Calculated properties

Compound & System & Functional & Remark & Dissociation energy D_0 [eV] \\
\hline
gas-phase unimolecular decomposition of the CHF$_2$CF$_2$ cation to C$_2$F$_4$ + H⁺ & parent molecule: 1,1,2,2-tetrafluoroethyl radical & ωB97M-V//ωB97X-D3(BJ) & not checked against measurements & 6.75 \\